Computed values

Formula & Space group & Theory & Remark & Result \\
\hline
K$_4$Sn$_2$Si$_3$O$_{12}$ & R$\bar{3}$c & DFT (r2SCAN) & - & STH binding energy 0.782 eV; ε$_{STH}$ − ε$_{VBM}$ 2.24 eV \\
ordered Mg$_{0.2}$Hg$_{0.8}$Te & I$\bar{4}$ & r2SCAN+rVV10 & no self-trapped carrier was found & STH binding energy 0.00 eV \\